{"formula": "hexagonal InS", "sg": "P-6m2, no. 187", "xc": "PBE+D3(BJ)", "unit-cell edge length a [Å]": 3.871, "c [Å]": 16.00, "theoretical density [g/cm³]": 4.699, "mean distance to the closest neighbouring atom [Å]": 2.528, "distance from indium to the closest atom in its first coordination shell [Å]": 2.528, "distance from indium to the furthest atom in its first coordination sphere [Å]": 2.785, "expt.": "InS (Pnnm): density 5.18 g/cm³"}
{"formula": "tetragonal ordered HgS0.5Se0.5", "sg": "P-4m2, no. 115", "xc": "PET-MAD-S 1.6 (machine-learned potential)", "cell volume per atom [Å³ per atom]": 28}